First-principles data

crystal & space group & system & functional & result \\
\hline
orthorhombic FrGaP & Immm & neutral missing francium atom, simulation box of 30 atoms & r2SCAN & mean outward shift of the defect site's first shell of neighbours -0.021 Å; largest shift of a host atom 0.429 Å \\
tetragonal YbNi₂Si₂ & I4/mmm & neutral missing ytterbium atom, simulation box of 25 atoms & r2SCAN & mean outward shift of the defect site's first shell of neighbours -0.006 Å; largest shift of a host atom 0.032 Å \\
rhombohedral In₂Al₅P₄As₃ & R3m & neutral missing arsenic atom (site 1 of 3), simulation box of 42 atoms & r2SCAN & mean outward shift of the defect site's first shell of neighbours -0.317 Å; largest shift of a host atom 0.474 Å \\
rhombohedral MgSnIn₄Se₈ & R3m & neutral magnesium-on-indium antisite defect (4-fold site), simulation box of 28 atoms & r2SCAN & mean outward shift of the defect site's first shell of neighbours -0.007 Å; largest shift of a host atom 0.112 Å \\
tetragonal Y₂Pd₃CuGa₄ & P-4m2 & neutral missing palladium atom (5-fold site), simulation box of 30 atoms & r2SCAN & mean outward shift of the defect site's first shell of neighbours -0.171 Å; largest shift of a host atom 0.197 Å \\
orthorhombic TaIrSi & Pnma & neutral tantalum-on-iridium antisite defect, simulation box of 24 atoms & r2SCAN & mean outward shift of the defect site's first shell of neighbours 0.102 Å; largest shift of a host atom 0.115 Å \\
Mg2Pd4In3 & P-3m1 & neutral In vacancy (14-fold site), 36-atom cell & r2SCAN & mean outward shift of the defect site's first shell of neighbours -0.128 Å; largest shift of a host atom 0.534 Å \\
Zr5V2C2N5 & P1 & neutral N vacancy (site 5 of 5), 28-atom cell & r2SCAN & mean outward shift of the defect site's first shell of neighbours 0.051 Å \\